{"compound": "IrSrTeO₆(101̄1) surface", "space_group": "P312", "system": "outermost layer O, subsurface O and Te, from the bulk band edges", "method": "HSE06", "E_vac − E_CBM [eV]": 4.75}
{"compound": "barium bismuth oxide (Ba₄Bi₂O₉)", "space_group": "P1̄", "system": "(102̄) face, outermost layer O, subsurface 2 O, from the bulk band edges", "method": "r2SCAN", "E_vac − E_CBM [eV]": 3.17}
{"compound": "CaGe₂O₅(010) surface", "space_group": "P1̄", "system": "outermost layer O, subsurface CaGeO, from the bulk band edges", "method": "HSE06", "E_vac − E_CBM [eV]": 3.22}
{"compound": "Rb₂Ni(H₂P₂O₇)₂·2H₂O(001) surface", "space_group": "P1̄", "system": "outermost layer O, subsurface HO, from the bulk band edges", "method": "r2SCAN+U", "E_vac − E_CBM [eV]": 2.38}